Computed values

Within DFT (r2SCAN), orthorhombic I₃InPb (Cmcm, No. 63) is found to have an average volume per atom of 41.8 A^3/atom.
Within DFT-PBE, trigonal vanadium diselenide (VSe₂) (P-3m1, No. 164) is found to have a near-Fermi-level density of states (DOS, window half-width ≈ 0.4 eV) of 0.628 states/eV per atom and a maximum local spin moment of 0.449 μB.